First-principles data

r²SCAN on r²SCAN+rVV10 geometries predicts that a free-standing (011) slab of polar orthorhombic (Pca21) Hf₀.₅Zr₀.₅O₂ with 8 cation layers (c as the polar axis, Hf layers alternating with Zr layers, each surface carrying 1 adsorbed HCl per 37 Å²) (remark: not checked against measurements) has a bulk energy of the parent phase with respect to monoclinic P21/c bulk of 54.6 meV per cation.
LDA on r²SCAN+rVV10 geometries gives a free-standing (110) film of 12 cation layers cut from tetragonal (P42/nmc) ZrO2 (indexed on a 3.6 × 3.6 × 5.2 Å cell, bare) (remark: not checked against measurements) a bulk energy of the parent phase with respect to monoclinic P21/c bulk of 54.7 meV per cation.